Compound; Symmetry; Functional; Magnetic moment per atom [Bohr magnetons per atom]
tetragonal Cr3WTi2; P4/mmm; PBEsol; 0.15